Ru(C2H5)(CO)* fragmentation step giving Ru(C2H5)* + CO* on an Ru(0001) slab; rev-vdW-DF2 (remark: this method puts whole depositions too far uphill); reaction energy E_rxn, non-interacting separate adsorbates: -0.07 eV